[DFT-r2SCAN] tetragonal GaPtMg2Ba (I4mm, tetragonal): unscreened plasma energy of free electrons = 4.37 eV, least unscreened plasma energy over polarisations = 4.21 eV, lowest plasmon = 10.00 eV, plasmonic quality −ε1/ε2 at 633 nm = 0.87, sunlight absorbed by an opaque piece = 35 %, daylight through a 10 nm film = 37 %
[r2SCAN+rVV10] orthorhombic CdYbBaSbP (Cmc21, orthorhombic): resistivity times mean free path along worst axis = 832 ×10⁻¹⁶ Ω m²
[DFT-r2SCAN] Pd6GaSe2 (I4mm): unscreened plasma energy of free electrons = 2.86 eV, least unscreened plasma energy over polarisations = 1.95 eV, plasmonic quality −ε1/ε2 at 633 nm = 0.38, sunlight absorbed by an opaque piece = 37 %, daylight through a 10 nm film = 23 %, width of hyperbolic range = 0.00 eV
[DFT-r2SCAN] monoclinic SnAuBa4 (C2/c, monoclinic): resistivity times mean free path along worst axis = 140 ×10⁻¹⁶ Ω m²